compound, symmetry, system, functional, remark, min. optical phonon freq. at Γ (imag. as negative) [1/cm]
cadmium fluoride (CdF2), -, atomically thin sheet, PBEsol+D3, -, 260.8
ScInN2, P4/mmm, +1.12% shear strain between [100] and [001], PBEsol, -, 150.1
Ga3YN4, P3m1, -, PBEsol, -, 53.11
PtNi3Al4, Pm, -, MACE-MPA-0 (machine-learned potential), -, 97.24
tantalum oxide (Ta2O5), Cmmm, uniaxial strain ∥ [100]: +3%, r2SCAN, -, -73.00
zirconium tungsten oxide (ZrWO5), I4mm, -, PET-MAD-S 1.6 (machine-learned potential), -, -172.4
Ca5Cl2Br8, P4/n, -, PET-OMAD-S (machine-learned potential), -, 35.54
Al3As2Sb, P3m1, +0.5% biaxial strain in the (0001) plane, r2SCAN, -, 39.83
Cd4S3Se, Pmm2, +1.6% biaxial strain in the (001) plane, MACE-MPA-0 (machine-learned potential), -, 39.87
CdGe2Cl6, P-3m1, -, LDA, -, 23.90
hcp Zr, -, "ε_biax = -3.6% in the (0001) plane, all other strains zero", r2SCAN, -, 78.83
hafnium vanadium silicide (HfV2Si3), Cmmm, -, PET-OMAD-S (machine-learned potential), -, 31.06
YSeH, P-6m2, uniaxial strain ∥ [11-20]: -1.2%, LDA, -, 196.7
In2GaSb3, P3m1, -, PET-OMat-S (machine-learned potential), -, 24.95
Pd2AgAu intermetallic, Fm-3m, -, EAM (force field), -, 112.7
lithium barium phosphide (LiBaP), P-62m, (0001) plane strained biaxially by +2.4%, MACE-MPA-0 (machine-learned potential), -, 44.57
Al2AsSb, P-4m2, (001) plane strained biaxially by +1%, MACE-MPA-0 (machine-learned potential), -, 81.35
titanium hafnium carbide (Ti2HfC3), I4/mmm, -, PBEsol, -, 179.8
PdCoNi6, P4/mmm, -, PET-OMat-S (machine-learned potential), -, 128.2
In5GaAs5Sb, P3m1, -, r2SCAN, -, 26.14
calcium tin titanium oxide (CaSnTi2O6), Pmm2, -, MACE-MPA-0 (machine-learned potential), -, 100.9
SnSiO4, C2, -, MACE-MPA-0 (machine-learned potential), -, -29.16
lutetium aluminum oxide (LuAlO3), I4/mcm, -, PBE, -, -211.7
InGaAlP3, P3m1, "-2.25% uniaxial strain along [1-100], other dimensions held", GFN1-xTB (tight binding), -, 47.55
CdGeCl6, -, "atomically thin sheet, cell parameters taken from CdSiCl6", MACE-MPA-0 (machine-learned potential), -, 47.74
Ge5Si, Imm2, uniaxial strain ∥ [100]: -2%, PBEsol, -, 73.87
Al2SeS, -, "atomically thin sheet, biaxial in-plane strain ε = +1%", PET-OMat-S (machine-learned potential), -, 44.24
4H diamond (C), P63/mmc, -, PBEsol, -, 388.2
CsBa2PCl2, P-6m2, -, LDA, -, 37.52
iridium platinum silicide (IrPtSi2), Pmn21, -, PET-OMat-S (machine-learned potential), -, 59.37
SrBaF4, P4/mmm, -, WC, -, 109.1
Cu2CN2, I4/mmm, (100) plane strained biaxially by -1.5%, PBEsol, doubtful, 43.27